First-principles data

We ran ωB97M-V//ωB97X-D3(BJ) on gaseous Pt(O2CH)2 (name: bis(formato)platinum) and found that its Pt 5d share of the extra electron's orbital in the rearranged anion is 80 %, its O 2p share of the extra electron's orbital in the rearranged anion is 17 % and its root-mean-square radius of the extra electron's orbital in the rearranged anion is 1.4 Å.